First-principles data

1. amorphous InGaZnO4 of low density (4.75 g/cm³), Ga atom (bonded to 4 O; 3.82 Å from the defect) at an O vacancy holding one H (charge -1; as H on metal; the missing O was bonded to 1 In, 1 Ga and 2 Zn; nearest metals Zn at 1.7 Å, Ga at 2.0 Å, Zn at 2.3 Å, In at 2.5 Å and Zn at 3.2 Å): r2SCAN meta-GGA (remark: such values missed their lab check; a learned potential made the glass; it may ionize in a larger cell; metals trap two of the electrons, and in HSE06 such forms are almost never as stable as charge +1) quadrupole coupling C_Q of ⁷¹Ga 18.2 MHz, field-gradient asymmetry η 0.52
2. Mo single atom on free-standing graphene with a V_C defect whose 3 nearest-neighbour atoms are substituted by N, where the adatom comes to rest: r2SCAN+rVV10 Bader charge of Mo 1.32 e, Hirshfeld moment of Mo 1.86 μB, net spin moment 1 μB, shortest Mo-N distance 1.93 Å
3. bismuth-doped Hf$_{0.5}$Zr$_{0.5}$O$_2$ in the polar Pca2_1 phase, Bi on 12.5% of cation sites with compensating V_O on 3.12% of O sites, fully relaxed at zero stress, one Hf$_{14}$Zr$_{14}$Bi$_4$O$_{62}$ special quasirandom structure, uniform switching path that exchanges the polar and spacer layers: r2SCAN meta-GGA (remark: the same calculation in r2SCAN+rVV10 missed its lab check; real films switch at far lower fields) intrinsic coercive field from the path's steepest slope (forward) 10.9 MV/cm, intrinsic coercive field from the path's steepest slope (backward) 2.4 MV/cm
4. the reaction SiClN(C(CH3)(NCH(CH3)2))(CH(CH3)2)* → iPr-amd* + SiCl* on Si-terminated NiSi2(111), iPr-amd: N,N'-diisopropylacetamidinate: rev-vdW-DF2 (remark: the barrier may be too low, as DFT didn't follow the whole path) N-Si distance in the transition state (breaking bond) 2.91 Å, magnitude of the transition state's imaginary frequency (rigid slab) 38 cm-1, net Bader charge on the adsorbate in the transition state -0.76 e, zero-point correction to the forward barrier -0.07 eV
5. cyclo[CH(O)CHCHCHCHCH] adsorbed on Ir(111): r2SCAN+rVV10//rev-vdW-DF2 (remark: the same calculation in rev-vdW-DF2 missed its lab check) formation energy (against H2O(g), CH4(g) and H2(g)) 5.49 eV
6. adsorbed PCl$_3$ on TMS-capped α-cristobalite SiO$_2$(101), 2.4 O-TMS/nm² and 2.4 OH/nm², associative (non-dissociative) adsorption at 0.61 nm⁻²: ωB97M-V//r2SCAN+rVV10 (remark: not checked against measurements; distant slab atoms move, so it may depend on the cell's size; one of several forms of this termination) adsorption energy (negative if bound) -0.45 eV
7. H-passivated Si(001)-2×1, except at the reaction site, with a single Ge atom in the closest non-bonded top-layer site of the same type, reaction SiH2Cl2(g) → SiH2Cl* + Cl* (dissociative adsorption) at the two atoms of one dimer (bare Si and bare Si), A = 2.36 nm² per surface cell: RPBE//r2SCAN+rVV10 (remark: not checked against measurements) adsorption energy before reaction (negative if bound) 0.13 eV, reaction energy (from the separated reactants to the product) -1.61 eV
8. a free-standing (101) film of 8 cation layers cut from polar orthorhombic (Pca21) Hf0.5Zr0.5O2, polar axis c, Hf and Zr in alternate planes, with 1 H2O taken up on each face per 37 Å² cell: PBEsol on r2SCAN+rVV10 geometries (remark: the same calculation in r2SCAN+rVV10 missed its lab check; includes the effect of the field from its faces' net charge; it may have no barrier to the lower form; only metastable) energy change from the bare film (per H2O taken up, negative if favorable) -2.212 eV
9. hexagonal lanthanum sesquioxide, F dopant on an O site, charge 0, spin 1/2, on the O site with 6 La at a mean 2.73 Å, about C3v symmetry, nucleus: O with 4 La at 2.32 to 2.38 Å, 2.37 Å from the atom with the most spin, mean of 3 alike: DD-PBE0 on HSE06 geometries (remark: this charge is never the stable one; the defect's images may have set the spin's place) isotropic ¹⁷O hyperfine coupling a -1.03 MHz, axial ¹⁷O hyperfine coupling b (A∥ = a + 2b) -3.24 MHz, quadrupole coupling eQVzz/h of ¹⁷O 1.00 MHz, net spin on the atom (in its Voronoi cell) 0.063 electrons
10. S diffusion along the Σ11 (113)[1-10] symmetric tilt grain boundary in fcc Cu: RPBE (remark: the same calculation in r2SCAN missed its lab check) segregation energy from its most stable site in bulk Cu (negative if bound) -0.30 eV
11. gas-phase oxidative addition of SiH$_2$Cl$_2$ to RhCl(CO) to form RhH(SiHCl$_2$)Cl(CO): ωB97X-D3(BJ) reaction entropy at 298 K and 1 bar -160.0 J/(mol K), zero-point contribution to the reaction enthalpy 5.1 kJ/mol
12. wurtzite AlN with Y on 16.7% of the cation sites, (0001) film at -2% biaxial strain, one quasi-random Al40Y8N48 cell: r2SCAN+rVV10 (remark: not checked against measurements) longitudinal sound speed along c at open circuit 9.56 km/s
13. amorphous Al$_2$O$_3$ bearing 7.2 OH groups per square nanometer, C atom (bonded to H, 2 C and Hf; one of 10 alike) of intact adsorbed HfCp2Cl2, surface concentration Γ = 0.90 nm⁻²: r2SCAN+rVV10 (remark: one small patch, and a learned potential made the glass; the surface is metastable, as it has a lower form) bond length C-H 1.08 Å, shortest bond length C-C 1.41 Å, longest bond length C-C 1.42 Å, bond length C-Hf 2.53 Å, height above the adsorbate-free surface's top heavy atom 2.4 Å
14. Ti (titanium) (space group P6$_3$/mmc), cleavage along the (0001) plane: r2SCAN meta-GGA (remark: this method missed its lab check; in r2SCAN the structure is unstable, or nearly so, even before it's strained; r2SCAN probably overstates the clean faces' magnetism; leaves out plastic flow and lattice trapping) Griffith mode-I fracture toughness 0.79 MPa m^0.5
15. dissociation of adsorbed HCO into adsorbed CH and O on W(110): harmonic transition-state theory on RPBE//rev-vdW-DF2 log10 of the forward rate constant in s⁻¹ (200 °C) 11.5, log10 of the forward rate constant in s⁻¹ (300 °C) 11.8, log10 of the forward rate constant in s⁻¹ (400 °C) 12.1, log10 of the backward rate constant in s⁻¹ (300 °C, per site at unit coverages) -5.9
16. a-InZnO (In:Zn = 1:5), Zn atom (bonded to 5 O; 3.49 Å from the defect) at an O vacancy (charge 0; the missing O was bonded to 3 In and 2 Zn; nearest metals In at 1.5 Å, Zn at 2.2 Å, Zn at 2.3 Å, In at 2.6 Å and In at 2.6 Å): LAK on r2SCAN geometries (remark: such values missed their lab check; a learned potential made the glass) quadrupole coupling C_Q of ⁶⁷Zn 13.1 MHz
17. SiO2 on the polar faces of GaN, Ga atom (bonded to 4 N at 1.84 to 1.97 Å; 1.8 Å from the defect's centre; 1.5 Å into the GaN from the interface at the N face (000-1) of GaN) at an N dangling bond (backed by three Ga) (charge -1; 1.0 Å into the GaN from the interface at the N face (000-1) of GaN) in a stack: r2SCAN ΔSCF on HSE06 geometries (remark: atoms' shifts narrowly missed their lab check; one small model of the interface) core-level Ga 2p binding-energy shift (relative to the same atom without the defect) -1.03 eV
18. cyclo[CH$_2$CH$_2$CHCHCH](ads) on RhSi(011) (Si-terminated, MnP prototype, b < a < c): rev-vdW-DF2 shortest bond from adsorbate C to surface Rh 2.23 Å, shortest bond from adsorbate C to surface Si 1.90 Å, longest C-C bond length within the adsorbate 1.55 Å
19. the aqueous oxidation of the Si-Si bond of Si(SiH3)2(OH)-SiH3 (a cluster model of silicon) by H2O2 with HF, 3 further explicit waters, etchant at 1 mol/L, its parts already together, one-step oxidation: PBE0-D3(BJ)/SMD//B3LYP-D4 (remark: this method missed its lab check; the change with temperature is unreliable) log10 of the Eyring rate per bond in s⁻¹ (80 °C, 1 mol/L of preassociated etchant) -2.2
20. gas-phase reaction Y(OiPr)3 → Y(OH)(OiPr)2 + propene: r2SCAN-D4//PBE0-D3(BJ) (remark: not checked against measurements) activation enthalpy at 298 K (one step) 262.3 kJ/mol
21. 4-formula-unit SrTiO$_3$ perovskite supercell with 1 Zr substituted for Ti, coherently strained (110) film, biaxial ε$_∥$ = -2%, P1 symmetry, referred to pseudocubic axes with b ≥ a: DFT-LDA (remark: not checked against measurements; for one orientation of the dopants; omits the quantum motion that keeps real SrTiO3 non-polar; includes local shifts around the defects) mean polar displacement of Ti along a 0.048 Å, mean polar displacement of Ti along b 0.040 Å, mean polar displacement of Ti along c 0.003 Å
22. isolated neutral Sn–Re atom pair, lowest electronic state found, relative to the separated-atom limit: scalar-relativistic CCSD(T) (remark: not checked against measurements) interaction energy (1 Å apart) 291.6 eV
23. Ti(hcp)/Mo(bcc) interface in the (0001)/(110) orientation, the lowest in energy of 3 small samples, listed from the bottom up, matched at 14:15 surface cells, strained by up to 0.7%, close-packed rows parallel, with about 50% of the atoms exchanged at random between the two interfacial planes: r2SCAN + Landauer transport (remark: this method missed its lab check on sharp joins of pure metals; the mixing is imposed, and needn't be stable; may not be converged) specific resistance 2.36 fΩ m², mean electron reflection probability (incident from the lower Ti) 58.9 %, mean electron reflection probability (incident from the upper Mo) 75.3 %, Landauer conductance per area 0.2841 ×10¹⁵ S/m²
24. strontium-doped tetragonal Hf$_{0.5}$Zr$_{0.5}$O$_2$ (space group P42/nmc) with Sr on 3.12% of its cation sites and compensating vacancies on 1.56% of its O sites, in-plane cell vectors of the polar phase's (001) plane scaled by -2% biaxial strain, own orientation of lowest energy, one special quasi-random Zr$_{16}$Hf$_{15}$SrO$_{63}$ cell: r2SCAN+rVV10 effective coordination number of Sr 6.9, mean bond length of Sr 2.447 Å, effective coordination number of Hf 6.5, mean bond length of Hf 2.125 Å, effective coordination number of Zr 6.5, mean bond length of Zr 2.139 Å